Simulation summary

Crystal  Symmetry  System  Method  Remark  Result
HfNF  R-3m  -  DFT (PBEsol)  -  volume 11.4 A^3/atom
Br<sub>2</sub>Cl<sub>2</sub>In<sub>2</sub>Pb  No. 12  -  MS1  -  calculated minimum direct band gap 2.047 eV
VAg8  I4/mmm  -  DFT (r2SCAN)  -  formation enthalpy 0.12 eV per atom
N<sub>2</sub>TiZr  No. 5  -  SevenNet-0 (machine-learned potential)  -  volume 11.0 A^3/atom
Co<sub>4</sub>Ga  No. 87  biaxial ε<sub>∥</sub> = -3.6%, (001) plane  MACE-MPA-0 (machine-learned potential)  -  energy difference ΔE with respect to the unstrained lattice 23.81 meV/atom; average in-plane stress (σ<sub>xx</sub> + σ<sub>yy</sub>)/2 (tensile > 0) -10.23 GPa
Cu<sub>4</sub>F<sub>3</sub>H  No. 221  -  PET-MAD-S 1.6 (machine-learned potential)  doubtful: the cell is unstable against strain in DFT  C11 115.5 GPa; C12 103.7 GPa; C44 -7.07 GPa
AlGa<sub>4</sub>P<sub>5</sub>  No. 119  -  TASK  doubtful  n(193 nm) 2.187
C<sub>2</sub>SiTi<sub>3</sub> MAX phase  -  +3% biaxial (10-10) strain at constant perpendicular cell length  DFT (PBEsol)  -  average DOS within approximately ±0.4 eV of the Fermi level 0.326 states/eV per atom; energy difference ΔE with respect to the unstrained lattice 29.70 meV/atom; average in-plane stress (σ<sub>xx</sub> + σ<sub>yy</sub>)/2 (tensile > 0) 12.53 GPa
HfNbPtS<sub>6</sub>  No. 156  biaxial ε<sub>∥</sub> = -4.5%, (0001) plane  rev-vdW-DF2  -  average DOS within approximately ±0.2 eV of the Fermi level 0.263 states/eV per atom; energy difference ΔE with respect to the unstrained lattice 51.20 meV/atom; average in-plane stress (σ<sub>xx</sub> + σ<sub>yy</sub>)/2 (tensile > 0) -9.458 GPa
AlNi<sub>3</sub>  No. 65  -  rSCAN  doubtful  ⟨v<sub>F</sub>⟩ 2.485 10⁵ m/s
BiCaF<sub>6</sub>  No. 12  -  r2SCAN+D3(BJ)  -  volume 15.6 A^3/atom
CuAl8  I4/mmm  +2% biaxial strain in the (001) plane, other dimensions held  DFT (PBEsol)  doubtful  energy difference ΔE with respect to the unstrained lattice 8.352 meV/atom